Calculated properties

Q: What does HISS give for the (001) LaNi4In6 surface in I-42m, no. 121 (9.5 Å thin film)?
A: The work function is 4.4 eV.